DFT results

Formula; Space group; System; Method; Result
Ag2CuSn; Pm, No. 6; +1.2% (001) biaxial strain; r2SCAN; "N(E) within ~0.2 eV of E_F 0.271 states/eV per atom; average in-plane stress (tensile positive) 0.964 GPa"
hcp Pd; P63/mmc; -; LDA; "N(E) within ~0.2 eV of E_F 2.253 states/eV per atom; mean carrier speed at the Fermi energy 2.578 10⁵ m/s"
L12 PtNi3; Pm-3m; -; LAK; "N(E) within ~0.2 eV of E_F 1.113 states/eV per atom; mean carrier speed at the Fermi energy 2.942 10⁵ m/s; spin polarization near the Fermi level -75.05 %; largest local magnetic moment (spin contribution) 0.979 μ_B"
IrNiGeSi; Pm; on the lattice of CoNiGeSi; PBEsol; N(E) within ~0.2 eV of E_F 0.370 states/eV per atom
MgAuZn2; Fm-3m, No. 225; -; PBEsol; "N(E) within ~0.2 eV of E_F 0.191 states/eV per atom; mean carrier speed at the Fermi energy 13.94 10⁵ m/s"
rock-salt GeC; Fm-3m; -; LDA; "N(E) within ~0.2 eV of E_F 0.408 states/eV per atom; mean carrier speed at the Fermi energy 6.877 10⁵ m/s; total energy with respect to the R-3m structure 712.2 meV/atom"
ordered Ta1.5Nb1.5Sn; R32, No. 155; same cell size and shape as Ta3Nb3Ge2; PBE; N(E) within ~0.2 eV of E_F 1.267 states/eV per atom
CsCl-type AgLi; Pm-3m, No. 221; -; WC; "N(E) within ~0.2 eV of E_F 0.292 states/eV per atom; mean carrier speed at the Fermi energy 10.21 10⁵ m/s"